Computed values

* Al3 Mg2 Rh1 (No. 166): HISS incompressibility 101 GPa
* Al1 N1 Ta1 Ti1 (No. 187): PBEsol incompressibility 191 GPa
* Ta2RuNiSn2 (I-42d): HSE06 incompressibility 177 GPa
* Mg2 S1 Se4 Te1 Zn4 (No. 8): PBEsol incompressibility 58 GPa
* Mg2BiN (R-3m): PBEsol incompressibility 75 GPa
* Al1 In3 O16 W4 (No. 2): CHGNet 0.3.0 (machine-learned potential) incompressibility 160 GPa
* La2 Mg4 Pd1 Pt1 (No. 38): SevenNet-0 (machine-learned potential) incompressibility 57 GPa
* Ir2 Rh7 (No. 162): PBEsol incompressibility 317 GPa
* Cd1 Nb2 O6 (No. 12): MACE-MPA-0 (machine-learned potential) incompressibility 99 GPa
* ordered Hf0.4Zr0.6N (No. 139): PBEsol incompressibility 276 GPa
* F1 H1 Hg1 O1 (No. 31): r²SCAN incompressibility 81 GPa
* Ba2 H2 Te1 (No. 139): PET-OMAD-S (machine-learned potential) incompressibility 32 GPa
* Fe1 Ta1 Ti1 (No. 74): PBEsol incompressibility 201 GPa
* C1 Ge2 Si3 Sn2 (No. 6): SevenNet-l3i5 (machine-learned potential) incompressibility 67 GPa
* As1 Ga1 In1 P1 (No. 17): PET-OMAD-S (machine-learned potential) incompressibility 64 GPa
* MgTe (Fm-3m): HSE12 incompressibility 51 GPa